compound; space group; system; functional; remark; result
cubic Y2O3; Ia-3, cubic; substitutional Si impurity at the Y site next to an O interstitial, lowest-energy configuration for each charge state; r2SCAN meta-GGA; not checked against measurements; "charge-state -1 relaxation volume, Fermi level pinned to the valence band edge 3.6 Å^3; relaxation volume ΔV_rel of the -1 charge state, Fermi energy at the conduction band edge -0.8 Å^3; lowest (most negative or least positive) strain derivative of the formation energy among defect orientations, (001) biaxial tension, charge state -1, Fermi level at the valence band maximum -60 meV/%; maximum dE_f/dε over defect orientations for biaxial tensile strain in the (001) plane, q = -1, EF at the VBM -12 meV/%; strain derivative of the defect formation energy for uniaxial stress along [110] (tensile strain positive), charge state -1, EF at the VBM, minimum over defect orientations -94 meV/%; max. dE_f/dε over orientations (uniaxial stress ∥ [110], tensile ε > 0, q = -1, EF = E_VBM) 77 meV/%"
HfB2; P6/mmm, hexagonal; C bound to the Hf vacancy, 3 B neighboring C, with off-lattice displacement of host B; r2SCAN meta-GGA; rough, from a coarse k-mesh; V_rel -5.0 Å^3
corundum (Al2O3); -; substitutional In impurity at the Al site, lowest-energy configuration for each charge state; r2SCAN meta-GGA; not checked against measurements; "relaxation volume in charge state 0 10.3 Å^3; biaxial strain coefficient of the formation energy, (001) plane, tensile strain positive, charge state q = 0 -291 meV/%; ∂E_form/∂ε for [100] uniaxial loading with free lateral relaxation, tensile strain positive, charge 0 -103 meV/%"
wurtzite AlN; P63mc; Y on Al's site next to Zr on Al's site, in its lowest form at each charge; HSE06 hybrid DFT; not checked against measurements; "charge-state -1 relaxation volume, Fermi level pinned to the valence band edge 22.7 Å^3; relaxation volume ΔV_rel of the -1 charge state, Fermi energy at the conduction band edge 15.7 Å^3; gradient of formation energy against tensile biaxial strain, (001) plane, charge -1, p-type limit (EF at VBM) -742 meV/%; strain derivative of the defect formation energy for uniaxial stress along [100] (tensile strain positive), charge state -1, EF at the VBM, minimum over defect orientations -275 meV/%; max. dE_f/dε over orientations (uniaxial stress ∥ [100], tensile ε > 0, q = -1, EF = E_VBM) -258 meV/%"